ωB97M-V/C-PCM//B3LYP-D4 predicts that the aqueous oxidation of the Si-H bond of SiH(SiH3)2-H (a cluster model of silicon) by H2O2 (4 further explicit waters, etchant at 1 mol/L, multistep oxidation) (remark: this method missed its lab check) has a ΔG of the reactant complex vs. separated reactants (25 °C) of 33.5 kJ/mol, a ΔG of the adduct intermediate with respect to the separate reactants at 25 °C of 116.6 kJ/mol, a Gibbs energy at 25 °C of the 2nd TS (forming bond H–O, breaking bonds Si–H and O–O) minus that of the separated reactants of 146.3 kJ/mol and a Gibbs free energy change from the separated reactants to the product complex at 25 °C of -380.8 kJ/mol. RPBE on rescaled r²SCAN geometries gives one additional He atom incorporated in an amorphous TaN matrix (in one cell, at the most stable site, with nearby atoms N 2.36, N 2.40, N 2.48, N 2.53, N 2.57, N 2.63, Ta 2.81, Ta 2.81, Ta 2.89, Ta 3.00, Ta 3.08, Ta 3.13, Ta 3.22, Ta 3.36, Ta 3.36, Ta 3.37 Å away, without zero-point energy) (remark: not checked against measurements; a learned potential made the glass) an E_s at the lowest-energy site per atom, relative to gas-phase He of 0.75 eV. PBE0-D3(BJ)/SMD//B3LYP-D4 predicts that the aqueous oxidation of the In-P bond of In(OH)2(H2O)-PH2 (a cluster model of InP) by Br2 (3 further explicit waters, etchant at 1 mol/L, multistep oxidation) (remark: this method missed its lab check; no saddle was found, so a constrained structure stands in for it; includes the metal's uptake of water; the metal may hold too few waters) has a first transition-state Gibbs energy relative to separated reactants for P–Br formation and Br–Br dissociation at 25 °C of 10.7 kJ/mol. rev-vdW-DF2 gives CH3 adsorbed on Al-terminated γ-TiAl(110) precovered with 17.5 F per nm² (1.37 nm² cell) (remark: the surface itself rearranges; the layer rearranges into a lower form than its reference; the layer has a lower arrangement that the search missed; the search may have missed a lower arrangement of the layer; may include a further rebuilding of the surface) a total net Bader charge summed over the adsorbate atoms of -0.68 e, a work function change upon adsorption, ΔΦ of 0.01 eV and a highest harmonic wavenumber of the adsorbate of 3031 cm^-1.